Formula & Case & Method & Result \\
\hline
transition state of the gas-phase protolysis WH2Cp2 + CH3OH → WH2(CH3O)Cp + CpH & along the singlet reaction coordinate & ωB97X-D3(BJ) & H-C distance (forming bond) 1.35 Å; H-C Mayer bond order (forming bond) 0.53 \\
the reactant complex of the gas-phase protolysis Ga(C2H5)3 + HCOOH → Ga(C2H5)2(HCOO) + C2H6 & singlet & ωB97X-D3(BJ) & H-C distance (bond that the reaction forms) 2.05 Å; H-C Mayer bond order (bond that the reaction forms) 0.08 \\
gas-phase protonolysis TS for Co(CH2CHCH2)(CO)3 + N2H4 → Co(NH2NH)(CO)3 + CH3CHCH2 & along the singlet reaction coordinate & ωB97X-D3(BJ) & H-C distance (forming bond) 1.34 Å; H-C Mayer bond order (forming bond) 0.61 \\
transition state of the gas-phase silylation TiCpCl3 + SiH4 → Ti(SiH3)Cl3 + CpH & along the singlet reaction coordinate & ωB97X-D3(BJ) & H-C distance (forming bond) 1.43 Å; H-C Mayer bond order (forming bond) 0.38 \\
transition state of the gas-phase reaction Al(CH3CH(CH3)O)(CH3)2 + Si(NH2)(OSiH3)3 → Al(NHSi(OSiH3)3)(CH3CH(CH3)O)(CH3) + CH4 & singlet path; second reactant: a molecular model of an amino group on oxide; surface modeled: silicon oxynitride & ωB97X-D3(BJ) & H-C distance (forming bond) 1.46 Å; H-C Mayer bond order (forming bond) 0.41 \\
product complex of the gas-phase reaction Hf(CH3)2Cp2 + Si(OH)2(OSiH3)2 → Hf(OSi(OH)(OSiH3)2)(CH3)2Cp + CpH & singlet; second reactant: a molecular model of a geminal silanol; surface modeled: silica & ωB97X-D3(BJ) & H-C distance (bond that the reaction forms) 1.10 Å; H-C Mayer bond order (bond that the reaction forms) 0.90 \\
product complex of the gas-phase protolysis InCp + HCOOH → In(HCOO) + CpH & singlet state & ωB97X-D3(BJ) & H-C distance (bond that the reaction forms) 1.11 Å; H-C Mayer bond order (bond that the reaction forms) 0.92 \\
the product complex of the gas-phase protolysis Rh(CH2CHCH2)3 + H2O2 → Rh(CH2CHCH2)2(OOH) + CH3CHCH2 & singlet & ωB97X-D3(BJ) & H-C distance (bond that the reaction forms) 1.10 Å; H-C Mayer bond order (bond that the reaction forms) 0.94 \\